First-principles data

| formula | space group | system | method | remark | result |
|---|---|---|---|---|---|
| Mn-Co-Al compound Mn₂Co₃Al | Cmmm | (010) slab, slab thickness = 11.9 Å | r2SCAN | - | mean distance to the nearest neighbour 2.440 Å; distance between the film's outermost nuclei 10.16 Å; shortest distance between two atoms 2.419 Å |
| ScPd | Cmcm | - | r²SCAN+D3(BJ)-ATM | - | density of states within about 0.2 eV of the Fermi level 0.650 states/eV per atom; mean Fermi velocity 4.474 10⁵ m/s |
| AgNi2AsO6 | R3 | Zn substituting for Ag, 1 in 4 | HSE06 | doubtful | computed widest gap near the Fermi level 0.360 eV; computed gap between filled and empty levels 0.249 eV; net spin moment of the cell 7 μB; largest spin moment on one atom 1.727 μB |
| luzonite Cu₃AsS₄ | - | Pb atom occupying a Cu lattice site (site 1 of 2), 1 in every 15 substituted | PBEsol+D3(BJ) | - | density of states within about 0.4 eV of the Fermi level 0.250 states/eV per atom |
| ZnTe | P6422 | Ta substituting for Zn, 1 in 12 | LDA | doubtful: it includes the strain energy of another functional's geometry | substitution energy 2.47 eV |
| ordered InAs₀.₈Sb₀.₂ | Cm | neutral As monovacancy (site 1 of 2), supercell size: 30 atoms | HSE06 | - | computed widest gap near the Fermi level 0.337 eV; computed gap between filled and empty levels 0.000 eV |
| Li₂VGeO₅ | P4/nmm | Mg atom occupying a Li lattice site, 25% Mg substitution | r2SCAN | - | net spin moment of the cell 3 μB; largest spin moment on one atom 1.163 μB |
| ordered Hf₀.₅Zr₀.₅TaGe | I4mm | W atom occupying a Ta lattice site, 1 in every 10 substituted | r2SCAN | - | lattice constant a 3.861 Å; lattice constant c 14.76 Å; mean distance from the doped site to its 8 nearest neighbours 2.726 Å; change in volume per atom -0.469 % |
| strontium zinc antimonide Sr₂ZnSb₂ | Cmc2₁ | - | LDA | doubtful: it includes the strain energy of another functional's geometry | energy of formation -0.84 eV per atom |
| barium indium arsenide BaInAs | Pnma | - | PET-OMat-S (machine-learned potential) | - | energy of formation -0.80 eV per atom |
| potassium manganese fluoride KMnF₃ | - | (100)-cut slab, roughly 9 Å in thickness, outermost F sites occupied by Br | HSE06 | - | ionization potential 7.17 eV |
| BaFeO6I | P312 | - | r2SCAN | not the ground state | volume 15.2 Å³ per atom |